Calculated properties

## TaAl3 (I4/mmm), D022 structure, in compression along [110], other stresses relaxed
r²SCAN results
σ_true (compression positive) at compressive strain ε = 12%: 65.8 GPa

## NbN (Fm-3m), in compression along [100], other stresses relaxed
RPBE results
remark: in r2SCAN the structure is unstable, or nearly so, even before it's strained
σ_true (compression positive) at compressive strain ε = 23%: 374.5 GPa
σ_true (compression positive) at compressive strain ε = 23.5%: 378.0 GPa
σ_true (compression positive) at compressive strain ε = 24%: 375.0 GPa
σ_true (compression positive) at compressive strain ε = 25%: 373.5 GPa
σ_true (compression positive) at compressive strain ε = 25.5%: 381.6 GPa
σ_true (compression positive) at compressive strain ε = 26%: 371.7 GPa

## InAs (F-43m), in compression along [111], other stresses relaxed
r²SCAN results
σ_true (compression positive) at compressive strain ε = 12%: 10.4 GPa
σ_true (compression positive) at compressive strain ε = 14%: 11.6 GPa
σ_true (compression positive) at compressive strain ε = 16%: 12.6 GPa
σ_true (compression positive) at compressive strain ε = 18%: 13.7 GPa